r2SCAN predicts that an O atom (bonded to 4 In; 2.70 Å from the defect) at an O vacancy (charge 0; the missing O was bonded to 2 In and 2 Zn; nearest metals In at 1.6 Å, Zn at 1.9 Å, In at 2.2 Å, Zn at 2.7 Å and In at 3.8 Å) in a-InZnO (In:Zn = 5:1) (remark: not checked against measurements; a learned potential made the glass; it may ionize in a larger cell; with the core hole its sign may differ) has an initial-state O 1s binding-energy shift (relative to its element's mean in the defect-free film) of 0.13 eV and an initial-state O 1s binding-energy shift (relative to the same atom without the defect) of 0.24 eV. r2SCAN predicts that an O atom (bonded to 1 In and 3 Ga; 2.41 Å from the defect) at interstitial H (charge +1; as a hydroxyl; nearest metals Ga at 2.4 Å, Ga at 2.5 Å, In at 2.5 Å, Ga at 2.6 Å and In at 2.8 Å) in a-InGaO (In:Ga = 1:2) (remark: not checked against measurements; a learned potential made the glass; without the cell's charged background, about 0.2 eV higher per unit of positive charge; with the core hole its sign may differ) has an initial-state O 1s binding-energy shift (relative to its element's mean in the defect-free film) of 0.68 eV and an initial-state O 1s binding-energy shift (relative to the same atom without the defect) of 0.03 eV. r2SCAN predicts that an O atom (neighbours Zn at 1.93 Å (which has 3 O), In at 2.03 Å (5 O), In at 2.11 Å (5 O); 3.52 Å from the defect) at an O vacancy holding one H (charge +1; as H on metal; the missing O was bonded to 3 In and 1 Zn; nearest metals In at 2.2 Å, In at 2.3 Å, Zn at 2.7 Å, In at 2.7 Å and Zn at 3.6 Å) in amorphous indium gallium zinc oxide with an atomic ratio of In:Ga:Zn = 10:1:1 (remark: not checked against measurements; a learned potential made the glass; without the cell's charged background, about 0.2 eV higher per unit of positive charge; with the core hole its sign may differ) has an initial-state O 1s binding-energy shift (relative to its element's mean in the defect-free film) of 0.25 eV and an initial-state O 1s binding-energy shift (relative to the same atom without the defect) of 0.50 eV. r2SCAN predicts that an O atom (bonded to 3 Ga; 3.74 Å from the defect) at interstitial H (charge -1; as a hydroxyl; nearest metals Ga at 2.6 Å, Ga at 2.6 Å, Ga at 2.8 Å, Ga at 3.4 Å and Zn at 3.4 Å) in amorphous In-Ga-Zn oxide (In:Ga:Zn = 2:3:1) (remark: not checked against measurements; a learned potential made the glass; it may ionize in a larger cell; metals trap two of the electrons, and in HSE06 such forms are almost never as stable as charge +1; without the cell's charged background, about 0.2 eV higher per unit of positive charge; with the core hole its sign may differ) has an initial-state O 1s binding-energy shift (relative to its element's mean in the defect-free film) of 0.35 eV and an initial-state O 1s binding-energy shift (relative to the same atom without the defect) of -0.12 eV. r2SCAN gives an O atom (bonded to 3 In and 1 Ga; 3.53 Å from the defect) at interstitial H (charge -1; as H on metal; nearest metals Ga at 1.5 Å, Ga at 2.6 Å, Ga at 2.9 Å, In at 2.9 Å and Ga at 3.0 Å) in a-InGaO (In:Ga = 1:1) (remark: not checked against measurements; a learned potential made the glass; usually not the lowest form at this charge; includes a lasting rearrangement of the glass; without the cell's charged background, about 0.2 eV higher per unit of positive charge; with the core hole its sign may differ) an initial-state O 1s binding-energy shift (relative to its element's mean in the defect-free film) of 0.05 eV and an initial-state O 1s binding-energy shift (relative to the same atom without the defect) of 0.05 eV. r2SCAN gives an O atom (bonded to 1 In and 3 Ga; to 1 In and 2 Ga without the defect; 3.05 Å from the defect) at interstitial H (charge -1; as a hydroxyl; nearest metals In at 2.4 Å, Ga at 2.4 Å, In at 2.6 Å, In at 2.6 Å and In at 3.1 Å) in a-InGaO (In:Ga = 2:1) (remark: not checked against measurements; a learned potential made the glass; metals trap two of the electrons, and in HSE06 such forms are almost never as stable as charge +1; includes a lasting rearrangement of the glass; without the cell's charged background, about 0.2 eV higher per unit of positive charge; with the core hole its sign may differ) an initial-state O 1s binding-energy shift (relative to its element's mean in the defect-free film) of 0.46 eV and an initial-state O 1s binding-energy shift (relative to the same atom without the defect) of 0.02 eV. r2SCAN gives an O atom (bonded to 1 In and 3 Zn; 3.04 Å from the defect) at interstitial H (charge -1; as a hydroxyl; nearest metals Zn at 2.3 Å, Zn at 2.5 Å, In at 2.6 Å, In at 2.6 Å and In at 2.8 Å) in a-InZnO (In:Zn = 1:2) (remark: not checked against measurements; a learned potential made the glass; it may ionize in a larger cell; metals trap two of the electrons, and in HSE06 such forms are almost never as stable as charge +1; includes a lasting rearrangement of the glass; without the cell's charged background, about 0.2 eV higher per unit of positive charge; with the core hole its sign may differ) an initial-state O 1s binding-energy shift (relative to its element's mean in the defect-free film) of 0.27 eV and an initial-state O 1s binding-energy shift (relative to the same atom without the defect) of 0.18 eV. r2SCAN gives an O atom (bonded to 3 In and 1 Zn; 3.31 Å from the defect) at an O vacancy holding one H (charge -1; as H on metal; the missing O was bonded to 2 In and 1 Ga; nearest metals In at 1.9 Å, Ga at 1.9 Å, In at 2.4 Å, Zn at 2.6 Å and Zn at 3.3 Å) in amorphous In-Ga-Zn oxide (In:Ga:Zn = 2:1:3) (remark: not checked against measurements; a learned potential made the glass; it may ionize in a larger cell; metals trap two of the electrons, and in HSE06 such forms are almost never as stable as charge +1; without the cell's charged background, about 0.2 eV higher per unit of positive charge; with the core hole its sign may differ) an initial-state O 1s binding-energy shift (relative to its element's mean in the defect-free film) of -0.43 eV and an initial-state O 1s binding-energy shift (relative to the same atom without the defect) of -0.12 eV. r2SCAN predicts that an O atom (neighbours Ga at 1.80 Å (which has 4 O), Ga at 1.89 Å (5 O), In at 2.13 Å (6 O); 3.46 Å from the defect) at an O vacancy holding one H (charge +1; as H on metal; the missing O was bonded to 1 In, 2 Ga and 1 Zn; nearest metals Ga at 1.8 Å, Zn at 1.8 Å, In at 2.2 Å, Ga at 2.9 Å and In at 3.7 Å) in amorphous In-Ga-Zn oxide (In:Ga:Zn = 2:1:1) (remark: not checked against measurements; a learned potential made the glass; without the cell's charged background, about 0.2 eV higher per unit of positive charge; with the core hole its sign may differ) has an initial-state O 1s binding-energy shift (relative to its element's mean in the defect-free film) of -0.57 eV and an initial-state O 1s binding-energy shift (relative to the same atom without the defect) of -0.99 eV. r2SCAN predicts that an O atom (bonded to 1 Ga and 2 Zn; 2.77 Å from the defect) at interstitial H (charge -1; as a hydroxyl; nearest metals Ga at 2.5 Å, Zn at 2.6 Å, Ga at 2.7 Å, Zn at 2.7 Å and Zn at 2.7 Å) in amorphous Ga-Zn oxide (Ga:Zn = 1:2) (remark: not checked against measurements; a learned potential made the glass; metals trap two of the electrons, and in HSE06 such forms are almost never as stable as charge +1; without the cell's charged background, about 0.2 eV higher per unit of positive charge; with the core hole its sign may differ) has an initial-state O 1s binding-energy shift (relative to its element's mean in the defect-free film) of -0.30 eV and an initial-state O 1s binding-energy shift (relative to the same atom without the defect) of -0.16 eV. r2SCAN gives an O atom (bonded to 4 In; 2.55 Å from the defect) at an O vacancy (charge +2; the missing O was bonded to 2 In, 1 Ga and 1 Zn; nearest metals In at 1.9 Å, Ga at 2.0 Å, In at 2.6 Å, In at 2.9 Å and Zn at 3.2 Å) in amorphous indium gallium zinc oxide with an atomic ratio of In:Ga:Zn = 3:1:2 (remark: not checked against measurements; a learned potential made the glass; includes a lasting rearrangement of the glass; without the cell's charged background, about 0.2 eV higher per unit of positive charge; with the core hole its sign may differ) an initial-state O 1s binding-energy shift (relative to its element's mean in the defect-free film) of -0.21 eV and an initial-state O 1s binding-energy shift (relative to the same atom without the defect) of 0.01 eV. r2SCAN predicts that an O atom (neighbours Zn at 2.05 Å (which has 5 O), In at 2.13 Å (6 O), In at 2.15 Å (6 O), In at 2.17 Å (6 O)) in a-InZnO (In:Zn = 2:1) (melt-quench model no. 3, without defects) (remark: not checked against measurements; a learned potential made the glass) has an initial-state O 1s binding-energy shift (relative to its element's mean in the defect-free film) of -0.05 eV. r2SCAN predicts that an O atom (bonded to 3 Ga; 3.08 Å from the defect) at an O vacancy with one H 2.2 Å away (charge -1; as H on metal; the missing O was bonded to 3 Ga; the metals nearest to the vacant site are Ga at 1.5 Å, Ga at 1.6 Å, Ga at 2.2 Å, In at 3.2 Å and Ga at 3.4 Å) in a-InGaO (In:Ga = 1:5) (remark: not checked against measurements; a learned potential made the glass; metals trap two of the electrons, and in HSE06 such forms are almost never as stable as charge +1; without the cell's charged background, about 0.2 eV higher per unit of positive charge; with the core hole its sign may differ) has an initial-state O 1s binding-energy shift (relative to its element's mean in the defect-free film) of 0.22 eV and an initial-state O 1s binding-energy shift (relative to the same atom without the defect) of -0.29 eV. r2SCAN predicts that an O atom (bonded to 3 In and 1 Zn; 3.22 Å from the defect) at an O vacancy (charge 0; the missing O was bonded to 1 In and 3 Zn; nearest metals In at 1.8 Å, Zn at 1.9 Å, Zn at 2.1 Å, Zn at 2.7 Å and Zn at 3.7 Å) in amorphous indium gallium zinc oxide with an atomic ratio of In:Ga:Zn = 5:1:6 (remark: not checked against measurements; a learned potential made the glass; with the core hole its sign may differ) has an initial-state O 1s binding-energy shift (relative to its element's mean in the defect-free film) of 0.24 eV and an initial-state O 1s binding-energy shift (relative to the same atom without the defect) of -0.02 eV. r2SCAN predicts that an O atom (bonded to 1 In and 3 Zn; 2.79 Å from the defect) at an O vacancy with one H 2.4 Å away (charge -1; as H on metal; the missing O was bonded to 1 In and 3 Zn; the metals nearest to the vacant site are In at 1.7 Å, Zn at 1.8 Å, Zn at 2.0 Å, Zn at 2.3 Å and In at 3.3 Å) in a-InZnO (In:Zn = 1:3) (remark: not checked against measurements; a learned potential made the glass; it may ionize in a larger cell; metals trap two of the electrons, and in HSE06 such forms are almost never as stable as charge +1; without the cell's charged background, about 0.2 eV higher per unit of positive charge; with the core hole its sign may differ) has an initial-state O 1s binding-energy shift (relative to its element's mean in the defect-free film) of -0.16 eV and an initial-state O 1s binding-energy shift (relative to the same atom without the defect) of -0.09 eV. r2SCAN predicts that an O atom (bonded to 2 Ga and 1 Zn; 3.36 Å from the defect) at interstitial H (charge +1; as a hydroxyl; nearest metals Zn at 2.4 Å, Ga at 2.5 Å, Zn at 2.5 Å, In at 2.9 Å and In at 3.1 Å) in amorphous indium gallium zinc oxide with an atomic ratio of In:Ga:Zn = 3:2:1 (remark: not checked against measurements; a learned potential made the glass; without the cell's charged background, about 0.2 eV higher per unit of positive charge; with the core hole its sign may differ) has an initial-state O 1s binding-energy shift (relative to its element's mean in the defect-free film) of 0.40 eV and an initial-state O 1s binding-energy shift (relative to the same atom without the defect) of -0.06 eV.